Simulation summary

CaRuSi [P4/nmm]; isotropic Eliashberg theory in r2SCAN; isotropic Eliashberg Tc 0.0 K